formula & space group & case & method & result \\
\hline
ZrIrNiAl & F-43m & (110) surface, 8.8 Å film & LDA & density of states N(E) averaged over approximately EF ± 0.2 eV 0.667 states/eV per atom \\
Ta₁₁W(0 1 0) & Cmmm & 20.8 Å thick layer & r²SCAN & mean nearest-neighbour distance 2.797 Å; slab thickness between the outermost nuclei 18.52 Å; shortest interatomic contact 2.727 Å \\